Within r2SCAN, monoclinic Pt3Si is found to have a shear modulus of 63 GPa and a Young's modulus (Y) of 173 GPa.
Fe2TiO4 [C2/c] was studied in r²SCAN+U, where its incompressibility equals 164 GPa. Experimentally, Fe2TiO4 (spinel, Fd-3m) has a bulk modulus of 147 GPa.
Within HSE06, Mg2SnGeN4 [Pc] is found to have a calculated smallest direct gap of 3.05 eV and a bandgap calculated with spin–orbit coupling (SOC) of 3.05 eV.
chalcopyrite LiInTe2 was studied in AFQMC on cohesion (with the RPA's size correction), where its cohesive energy from auxiliary-field quantum Monte Carlo equals 3.01 eV/atom and its fraction of the cohesive energy due to electron correlation equals 39.5 %.
chalcopyrite AgInTe2 was studied in r²SCAN+rVV10, where its crystal density equals 5.93 g/cm3, its energy relative to competing phases equals -20 meV atom⁻¹ and its atomisation energy per atom equals 3.03 eV/atom. Experimentally, AgInTe2 (I-42d) has a density of 6.05 g/cm³ (chalcopyrite, 298 K) and a cohesive energy of 2.68 eV per atom (heat of atomization).
Within diffusion Monte Carlo on cohesion (with LDA's fixed nodes, against r²SCAN), SrAlSiN3 [Cc] is found to have a ΔE_coh (DMC − DFT) of 0.01 eV/atom.
Ti4Cd3 [I4/mmm] was studied in r2SCAN, where its formation energy from the elements equals -0.08 eV/atom.
Within r2SCAN, defect chalcopyrite CdIn2Te4 is found to have a r2SCAN-calculated ε_inf of 8.75.
GeSiS4 [I-4] was studied in r2SCAN, where its calculated E_gap equals 2.76 eV.
Within r²SCAN+rVV10, zinc blende BeS [F-43m] is found to have an atomic volume of 14.4 Å³ per atom.
V6AlGe [Pm-3] was studied in r2SCAN, where its shear modulus equals 56 GPa and its Young's modulus (Y) equals 153 GPa.
SrCoRuO5 [C2/c] was studied in r2SCAN, where its calculated E_gap equals 0.30 eV.
the TaMo7 (112) surface [Immm] was studied in r2SCAN, where its surface energy γ equals 3.25 J/m^2.
Within r2SCAN, the V7W2Mo2 (112) surface [C2/m] is found to have a surface energy γ of 2.85 J/m^2.
Within r²SCAN+rVV10, the CuHgTe2 (110) surface [I-42d] is found to have a surface energy γ of 0.44 J/m^2.
Al2SiTe [I-42d] was studied in r2SCAN, where its crystal density equals 3.29 g/cm3, its energy relative to competing phases equals 37 meV atom⁻¹ and its atomisation energy per atom equals 3.73 eV/atom.
Within derived from DFT (r²SCAN), K2Ca3I8 [C2/m] is found to have an energy gap Eg of the r²SCAN calculation used as input to G₀W₀ of 4.45 eV.
Within r2SCAN, PuMo2Si2C [P4/mmm] is found to have a formation energy from the elements of -0.46 eV/atom.
Within DD-r²SCANH with spin-orbit coupling, sanmartinite (ZnWO4) is found to have a calculated E_gap of 5.04 eV.
Cu2ZnGeTeS3 [P1] was studied in r²SCAN+rVV10 (remark: the crystal is unstable), where its energy released on O2 uptake equals 7.43 eV per molecule.
IrGa2 [Cmcm] was studied in r2SCAN, where its shear modulus equals 84 GPa and its Young's modulus (Y) equals 218 GPa.
Within r²SCAN+DMFT at 600 K with a fixed double counting, BaPt2As2 [I4/mmm] is found to have a magnetic-ion contribution to the states at the poorer edge of the DMFT gap (0 if there is no gap or a wide band sets it) of 0.00 %.
TmN [Fm-3m] was studied in r2SCAN, where its crystal density equals 11.11 g/cm3 and its energy relative to competing phases equals -362 meV atom⁻¹. In the lab, TmN (Fm-3m) shows a density of 10.84 g/cm³ (cubic, theoretical density).
C15 CaPt2 was studied in r2SCAN, where its atomic volume equals 18.6 Å³ per atom.
TiFeNi6 [P4/mmm] (double counting: fixed, kelvin: 600) was studied in r²SCAN+DMFT at 600 K with a fixed double counting, paramagnetic, where its gap in the paramagnetic DMFT spectral function equals 0.0 eV, its largest PM-state long-lived site magnetic moment along one axis calculated with DMFT equals 2.63 μ_B and its largest instantaneous local magnetic moment along one axis from DMFT equals 2.83 μ_B.
CN [P63/mmc] was studied in the RPA on formation and cohesion (on r²SCAN's orbitals), where its RPA formation energy equals 0.39 eV/atom and its cohesive energy E_coh from ACFDT-RPA equals 5.54 eV/atom.
Na2Sb4O7 [C2/c] was studied in r2SCAN, where its formation energy from the elements equals -1.57 eV/atom.
Tl2HgSnS4 [I-42m] was studied in r2SCAN, where its crystal density equals 6.74 g/cm3, its energy relative to competing phases equals 16 meV atom⁻¹ and its atomisation energy per atom equals 2.89 eV/atom. Measurements on Tl2HgSnS4 (I-42m) find a density of 6.876 g/cm³ (tetragonal, calculated from X-ray cell).
OsGa2 [Fddd] was studied in HSE06, where its calculated smallest direct gap equals 1.58 eV and its bandgap calculated with spin–orbit coupling (SOC) equals 1.21 eV.
Within r2SCAN, the Lu2Co3Si5 (010) surface [C2/c] is found to have a vacuum work function of 4.04 eV.
Al5Sb3Te3 [Pmm2] was studied in r2SCAN, where its atomic volume equals 31.1 Å³ per atom.
Within r2SCAN, cubic perovskite CaNiH3 is found to have an incompressibility of 101 GPa.